Simulation summary

r2SCAN predicts that ordered Ga₀.₅Al₀.₅O [R3̄m, rhombohedral] (-2.4% uniaxial strain along [1-100]) has an electronic DOS in a window of about ±0.2 eV centered on the Fermi energy of 0.007 states/eV per atom, a strain energy of 6.485 meV/atom and a uniaxial tensile stress (negative in compression) of -8.515 GPa.